Computed values

gas-phase dissociative ionization e⁻ + InMe(NiPr2) → InMe⁺ + NiPr2 + 2 e⁻ by r2SCAN-D4//ωB97X-D3(BJ) (remark: not checked against measurements) => reaction threshold energy from thermochemistry at 0 K 8.29 eV
gas-phase reaction PH2(tBu) + HF → PH(tBu)F + H2 by CCSD(T)//PBE0-D3(BJ) (remark: not checked against measurements; the barrier from the reactants' complex may be much higher) => ΔH^‡ at 298 K for one step, referenced to isolated reactants 251.5 kJ mol⁻¹
gas-phase reaction [AlHCl2]2 → 2 AlHCl2 by CCSD(T)//PBE0-D3(BJ) (remark: not checked against measurements) => ΔH_298K of dissociation 122.1 kJ mol⁻¹
first activated complex in the rupture of the Si-Ge bond of the SiGe model cluster Si(GeH$_3$)$_2$(OH)-GeH$_3$ by H2O in aqueous medium, 3 further explicit waters, in pure water, associative path; at this point: Si-O forms and H transfer by B3LYP-D4/C-PCM => internuclear distance of the scissile Si–Ge bond to the leaving group 2.607 Å, absolute value of the imaginary frequency 105 1/cm, d(Si–O) of the forming bond 1.848 Å, attack angle relative to the bond to the leaving group 177 °
amorphous SiO2 with 4.1 OH per nm², reaction O-H* + RuO4 → O-RuO3(OH)* at a full inhibitor layer of benzotriazole (bound by benzotriazole + OH* → C6H4N3* + H2O; 2.1 per nm²), 1.45 nm² cell by r2SCAN+rVV10 (remark: not checked against measurements; one patch of a glass that a learned potential made; the slab has a lower form) => TS energy relative to separated reactants 0.87 eV, activation barrier relative to the adsorbed state 1.52 eV, shift of the transition-state energy by the inhibitor, inhibited less uninhibited surface, each at its best site 0.24 eV, ΔE$_{rxn}$ (separated reactants → adsorbed products) 0.64 eV
monoclinic HfO2 (P21/c), W on Hf's site, charge -1, spin 3/2, about C1 symmetry, nucleus: Hf with 7 O at 2.04 to 2.24 Å, 3.15 Å from the atom with the most spin by r2SCAN on HSE06 geometries (remark: hardly checked against measurements for such a metal; the isotropic part lacks core polarization) => isotropic hyperfine coupling constant of ¹⁷⁷Hf 7.01 MHz, b(¹⁷⁷Hf) in A∥ = a + 2b 0.18 MHz
CoSi$_2$ (Fm$\bar{3}$m), CaF2-type, under uniaxial tensile stress along [210] by DFT (r2SCAN) (remark: past the first instability in r2SCAN) => volume strain ε$_V$ in tension at ε = 27.5% 12.0 %, volume strain ε$_V$ in tension at ε = 30% 13.3 %, volume strain ε$_V$ in tension at ε = 32.5% 14.7 %, volume strain ε$_V$ in tension at ε = 35% 16.0 %, volume strain ε$_V$ in tension at ε = 37.5% 17.3 %, volume strain ε$_V$ in tension at ε = 40% 18.4 %
pair of neutral Se and Re atoms in vacuum, b = 0 trajectory on the lowest electronic state found, as a function of relative translational energy by scalar-relativistic r2SCAN (remark: not checked against measurements) => r$_{min}$(E = 1000 eV) 0.676 Å, r$_{min}$(E = 3000 eV) 0.501 Å
reduced-density amorphous InGaZnO$_4$ (ρ = 5.53 g cm⁻³), O atom (bonded to 1 In, 1 Ga and 1 Zn at 1.88 to 2.05 Å), defect-free, melt-quenched sample 7 by DFT (r2SCAN) (remark: such values missed their lab check; a learned potential made the glass; the sign means little, as η is near 1) => ¹⁷O QCC (C_Q) -4.69 MHz, η$_Q$ 0.98
In on S's site in free-standing monolayer 2H-MoS2 by hybrid DFT (HSE06) (remark: such values missed their lab check) => (+/0) donor level above the valence band 0.74 eV, (+/0) donor level below the conduction band 1.48 eV, charge-state transition energy E(+1/0) on the absolute vacuum scale -5.64 eV, (0/-) acceptor level above the valence band 1.74 eV, (0/-) acceptor level below the conduction band 0.48 eV, charge-state transition energy E(0/-1) on the absolute vacuum scale -4.64 eV
Si(100)-(2×1):Cl with one Cl on each dimer atom, etch step (*Ge)SiCl3 + HCl(g) → *GeH + SiCl4(g) (HCl breaking the last Si-Ge back bond; once the site has reacted with 2 Cl2; Ge in place of two of the site's Si neighbours), cell area 1.18 nm² by r2SCAN+rVV10 (remark: not checked against measurements; includes the strain of a crowded layer) => initial-state adsorption energy E$_{ads}$ (negative values indicate binding) -0.21 eV
NbP (I4$_1$md), freestanding 1.09 nm (112) film, thickness: 10 atomic layers, surfaces: nonequivalent, top termination: Nb by PBEsol on rescaled r2SCAN geometries (remark: not checked against measurements) => energy per atom relative to the bulk crystal at 0 K 0.427 eV atom⁻¹, (E − E$_{bulk}$)/A at 0 K (A the nominal surface area) 2.37 J/m²